{"formula": "elementary step SiCl2F2* → SiCl2F* + F* at the Si/Ti-terminated (0001) surface of Ti5Si3", "xc": "optB88-vdW//rev-vdW-DF2", "remark": "not checked against measurements; the program warned about an electronic state", "reaction energy at infinite separation of the adsorbed species [eV]": -1.46}
{"formula": "α-Al2O3(0001) after hydroxylation, with 5.1 OH/nm² in terminal and 5.1 OH/nm² in bridging positions", "case": "C atom (in C4H13N2Si; bonded to 3 H and N; one of 4 alike) of the adsorbed product of the step O-H* + SiH(NMe2)3 → O-SiH(NMe2)2* + HNMe2, coverage 0.73 × 10¹⁴ cm⁻²", "xc": "r2SCAN ΔSCF on r2SCAN+rVV10 geometries", "remark": "its lab check passed, but had no case like this; the product may have lower forms", "C 1s BE (vs. E_vac of the adsorbate-free surface, one-point calibration to experiment) [eV]": 290.70}
{"formula": "cubic Y2O3", "sg": "Ia-3, #206", "case": "Cl_O center, net magnetization 1 μB (q = 0), 2 μB (q = -1)", "xc": "HISS", "remark": "from an extrapolated curve; such barriers missed their lab check, and real ones can be far lower", "Marcus activation energy for electron capture by the defect in charge state 0 [eV]": 0.11}
{"formula": "zircon-type ZrSiO4", "case": "La_Zr center, net magnetization 2 μB (q = +1), 1 μB (q = 0)", "xc": "DFT-HSE06", "remark": "such values missed their lab check", "ħΩ (charge +1, +1/0 configuration coordinate) [meV]": 33, "Franck–Condon relaxation energy in charge state 0 after a vertical transition from charge state +1 [eV]": 1.25, "dimensionless Huang–Rhys coupling constant S for the defect relaxing in charge state 0 from its charge +1 geometry": 26, "ħΩ (charge 0, +1/0 configuration coordinate) [meV]": 42, "emission bandwidth at 0 K for electron capture by a center of charge +1 [eV]": 0.67}